First-principles data

## CoPtNi [P2/m]
vdW-DF-cx results
density of states within about 0.2 eV of the Fermi level: 1.192 states/eV per atom
spin polarisation near the Fermi level: -61.23 %
largest spin moment on one atom: 1.823 μB

## PdNiGeSi (001) surface [P21], 11.1 Å thick
PBEsol results
density of states within about 0.2 eV of the Fermi level: 0.516 states/eV per atom

## Al3Ag (111) surface [Pm-3m], 9.3 Å thick
PBE+D3 results
density of states within about 0.2 eV of the Fermi level: 0.358 states/eV per atom

## Ag (silver) [R-3m], (11-20) surface plane, 4.3 Å thick
WC results
density of states within about 0.2 eV of the Fermi level: 0.312 states/eV per atom

## HfNi2Sb [P63/mmc], (10-10) surface, 7.2 Å film
PBEsol results
density of states within about 0.2 eV of the Fermi level: 0.581 states/eV per atom

## WAlN2 (11-20) surface [P3m1], 9.0 Å thick
PBE results
density of states within about 0.2 eV of the Fermi level: 0.268 states/eV per atom

## RuNiSi2, slab cut parallel to the (110) plane, approx. thickness 8 Å, Co instead of the outermost Ru
r²SCAN+rVV10 results
density of states within about 0.2 eV of the Fermi level: 0.460 states/eV per atom

## Ag4Al [R-3m], (10-11) surface, 5.0 Å film
r²SCAN results
density of states within about 0.2 eV of the Fermi level: 0.294 states/eV per atom